Simulation summary

Formula, Symmetry, System, Functional, Mean outward relaxation of the nearest neighbours around the defect [Å], Maximum host-atom displacement [Å]
CNTiZr, "R3m, #160", "neutral Ti vacancy (V_Ti), simulation box of 28 atoms", r²SCAN, 0.135, 0.152